With DD-PBE0 on HSE06 geometries, we obtain for C_B–O_N in c-BN (charge -1, spin 1/2, about Cs symmetry, nucleus: B with 4 N at 1.52 to 1.59 Å, 2.11 Å from the atom with the most spin, mean of 2 alike) an isotropic ¹¹B hyperfine coupling a of 11.0 MHz, an axial ¹¹B hyperfine coupling b (A∥ = a + 2b) of 1.06 MHz, a quadrupole coupling eQVzz/h of ¹¹B of 0.33 MHz and a net spin on the atom (in its Voronoi cell) of 0.014 electrons.